Computed values

Crystal & Method & Remark & Result \\
\hline
Zr grown pseudomorphically on V(100) & r2SCAN+rVV10 & this method missed its lab check on wetting; the slab's magnetism may be an artefact & energy change per atom on transferring metal from its unstrained bulk to monolayer 1 (negative when it wets) -0.44 eV; formation energy per atom of monolayer 2 relative to the unstrained bulk metal 0.34 eV; formation energy per atom of monolayer 3 relative to the unstrained bulk metal -0.10 eV; Δγ = (EML/sub − E_sub − N E_bulk)/A -0.79 J/m^2; adsorption energy per atom of the first monolayer, free-atom reference (positive = exothermic) 6.39 eV; energy of the substrate-capped first monolayer relative to the uncapped overlayer, per film atom 0.96 eV \\
Co grown pseudomorphically on Ni(110) & rev-vdW-DF2 & the same calculation in r2SCAN+rVV10 missed its lab check on wetting & energy change per atom on transferring metal from its unstrained bulk to monolayer 1 (negative when it wets) 0.12 eV; formation energy per atom of monolayer 2 relative to the unstrained bulk metal 0.02 eV; formation energy per atom of monolayer 3 relative to the unstrained bulk metal -0.01 eV; Δγ = (EML/sub − E_sub − N E_bulk)/A 0.22 J/m^2; adsorption energy per atom of the first monolayer, free-atom reference (positive = exothermic) 5.05 eV; energy of the substrate-capped first monolayer relative to the uncapped overlayer, per film atom -0.14 eV \\
Rh grown pseudomorphically on V(110) & rev-vdW-DF2 & the same calculation in r2SCAN+rVV10 missed its lab check on wetting & energy change per atom on transferring metal from its unstrained bulk to monolayer 1 (negative when it wets) -0.68 eV; formation energy per atom of monolayer 2 relative to the unstrained bulk metal 0.48 eV; formation energy per atom of monolayer 3 relative to the unstrained bulk metal 0.21 eV; Δγ = (EML/sub − E_sub − N E_bulk)/A -1.73 J/m^2; adsorption energy per atom of the first monolayer, free-atom reference (positive = exothermic) 6.79 eV; energy of the substrate-capped first monolayer relative to the uncapped overlayer, per film atom 0.46 eV \\
pseudomorphic Ir on clean ZrN(100) & r2SCAN+rVV10 & this method missed its lab check on wetting & energy change per atom on transferring metal from its unstrained bulk to monolayer 1 (negative when it wets) 1.58 eV; Δγ = (EML/sub − E_sub − N E_bulk)/A 2.41 J/m^2; adsorption energy per atom of the first monolayer, free-atom reference (positive = exothermic) 6.00 eV \\
pseudomorphic Re on bare TaC(100) & rev-vdW-DF2 & the same calculation in r2SCAN+rVV10 missed its lab check on wetting & energy change per atom on transferring metal from its unstrained bulk to monolayer 1 (negative when it wets) 1.80 eV; formation energy per atom of monolayer 2 relative to the unstrained bulk metal -0.49 eV; formation energy per atom of monolayer 3 relative to the unstrained bulk metal 0.38 eV; Δγ = (EML/sub − E_sub − N E_bulk)/A 2.90 J/m^2; adsorption energy per atom of the first monolayer, free-atom reference (positive = exothermic) 6.29 eV \\
Ti grown pseudomorphically on Rh(111) & rev-vdW-DF2 & the same calculation in r2SCAN+rVV10 missed its lab check on wetting & energy change per atom on transferring metal from its unstrained bulk to monolayer 1 (negative when it wets) -0.38 eV; formation energy per atom of monolayer 2 relative to the unstrained bulk metal 0.04 eV; formation energy per atom of monolayer 3 relative to the unstrained bulk metal 0.18 eV; Δγ = (EML/sub − E_sub − N E_bulk)/A -0.98 J/m^2; adsorption energy per atom of the first monolayer, free-atom reference (positive = exothermic) 5.77 eV; energy of the substrate-capped first monolayer relative to the uncapped overlayer, per film atom -0.99 eV \\
coherently strained Ni film on clean Ta-terminated θ-TaN(0001) & rev-vdW-DF2 & the same calculation in r2SCAN+rVV10 missed its lab check on wetting & energy change per atom on transferring metal from its unstrained bulk to monolayer 1 (negative when it wets) -0.54 eV; formation energy per atom of monolayer 2 relative to the unstrained bulk metal 0.67 eV; formation energy per atom of monolayer 3 relative to the unstrained bulk metal 0.42 eV; Δγ = (EML/sub − E_sub − N E_bulk)/A -1.16 J/m^2 \\
Pd grown pseudomorphically on Rh(111) & rev-vdW-DF2 & the same calculation in r2SCAN+rVV10 missed its lab check on wetting & energy change per atom on transferring metal from its unstrained bulk to monolayer 1 (negative when it wets) -0.26 eV; formation energy per atom of monolayer 2 relative to the unstrained bulk metal 0.00 eV; formation energy per atom of monolayer 3 relative to the unstrained bulk metal 0.03 eV; Δγ = (EML/sub − E_sub − N E_bulk)/A -0.65 J/m^2; adsorption energy per atom of the first monolayer, free-atom reference (positive = exothermic) 4.28 eV; energy of the substrate-capped first monolayer relative to the uncapped overlayer, per film atom 0.47 eV \\
Ti grown pseudomorphically on Ir(111) & RPBE & the same calculation in r2SCAN+rVV10 missed its lab check on wetting & energy change per atom on transferring metal from its unstrained bulk to monolayer 1 (negative when it wets) -0.46 eV; formation energy per atom of monolayer 2 relative to the unstrained bulk metal 0.06 eV; formation energy per atom of monolayer 3 relative to the unstrained bulk metal 0.19 eV; Δγ = (EML/sub − E_sub − N E_bulk)/A -1.13 J/m^2; adsorption energy per atom of the first monolayer, free-atom reference (positive = exothermic) 5.27 eV; energy of the substrate-capped first monolayer relative to the uncapped overlayer, per film atom -1.02 eV \\
Nb grown pseudomorphically on Mo(110) & rev-vdW-DF2 & the same calculation in r2SCAN+rVV10 missed its lab check on wetting & energy change per atom on transferring metal from its unstrained bulk to monolayer 1 (negative when it wets) -0.36 eV; formation energy per atom of monolayer 2 relative to the unstrained bulk metal -0.07 eV; formation energy per atom of monolayer 3 relative to the unstrained bulk metal 0.03 eV; Δγ = (EML/sub − E_sub − N E_bulk)/A -0.83 J/m^2; energy of the substrate-capped first monolayer relative to the uncapped overlayer, per film atom 0.15 eV \\
pseudomorphic niobium on a bare TiN (111) surface terminated by titanium & rev-vdW-DF2 & the same calculation in r2SCAN+rVV10 missed its lab check on wetting; the slab's magnetism may be an artefact & energy change per atom on transferring metal from its unstrained bulk to monolayer 1 (negative when it wets) 0.17 eV; formation energy per atom of monolayer 2 relative to the unstrained bulk metal 0.04 eV; formation energy per atom of monolayer 3 relative to the unstrained bulk metal 0.08 eV; Δγ = (EML/sub − E_sub − N E_bulk)/A 0.36 J/m^2 \\
Ta grown pseudomorphically on Mo(100) & rev-vdW-DF2 & the same calculation in r2SCAN+rVV10 missed its lab check on wetting & energy change per atom on transferring metal from its unstrained bulk to monolayer 1 (negative when it wets) -0.32 eV; formation energy per atom of monolayer 2 relative to the unstrained bulk metal -0.13 eV; formation energy per atom of monolayer 3 relative to the unstrained bulk metal -0.13 eV; Δγ = (EML/sub − E_sub − N E_bulk)/A -0.52 J/m^2; adsorption energy per atom of the first monolayer, free-atom reference (positive = exothermic) 8.58 eV; energy of the substrate-capped first monolayer relative to the uncapped overlayer, per film atom 0.12 eV \\
Ta grown pseudomorphically on Fe(100) & RPBE & the same calculation in r2SCAN+rVV10 missed its lab check on wetting & energy change per atom on transferring metal from its unstrained bulk to monolayer 1 (negative when it wets) 0.19 eV; formation energy per atom of monolayer 2 relative to the unstrained bulk metal 0.09 eV; formation energy per atom of monolayer 3 relative to the unstrained bulk metal 0.17 eV; Δγ = (EML/sub − E_sub − N E_bulk)/A 0.38 J/m^2; adsorption energy per atom of the first monolayer, free-atom reference (positive = exothermic) 7.28 eV; energy of the substrate-capped first monolayer relative to the uncapped overlayer, per film atom -0.08 eV \\
Fe grown pseudomorphically on Cu(111) & rev-vdW-DF2 & the same calculation in r2SCAN+rVV10 missed its lab check on wetting & energy change per atom on transferring metal from its unstrained bulk to monolayer 1 (negative when it wets) 0.61 eV; formation energy per atom of monolayer 2 relative to the unstrained bulk metal 0.06 eV; formation energy per atom of monolayer 3 relative to the unstrained bulk metal 0.12 eV; Δγ = (EML/sub − E_sub − N E_bulk)/A 1.73 J/m^2; adsorption energy per atom of the first monolayer, free-atom reference (positive = exothermic) 4.42 eV; energy of the substrate-capped first monolayer relative to the uncapped overlayer, per film atom -0.25 eV \\
Ti grown pseudomorphically on Ta(100) & DFT (PBEsol) & the same calculation in r2SCAN+rVV10 missed its lab check on wetting & energy change per atom on transferring metal from its unstrained bulk to monolayer 1 (negative when it wets) -0.61 eV; formation energy per atom of monolayer 2 relative to the unstrained bulk metal 0.21 eV; formation energy per atom of monolayer 3 relative to the unstrained bulk metal 0.10 eV; Δγ = (EML/sub − E_sub − N E_bulk)/A -0.91 J/m^2; adsorption energy per atom of the first monolayer, free-atom reference (positive = exothermic) 6.44 eV; energy of the substrate-capped first monolayer relative to the uncapped overlayer, per film atom 0.80 eV \\
Pd grown pseudomorphically on Ir(111) & RPBE & the same calculation in r2SCAN+rVV10 missed its lab check on wetting; this method wrongly makes the bulk metal magnetic & energy change per atom on transferring metal from its unstrained bulk to monolayer 1 (negative when it wets) -0.31 eV; formation energy per atom of monolayer 2 relative to the unstrained bulk metal -0.04 eV; formation energy per atom of monolayer 3 relative to the unstrained bulk metal 0.05 eV; Δγ = (EML/sub − E_sub − N E_bulk)/A -0.77 J/m^2 \\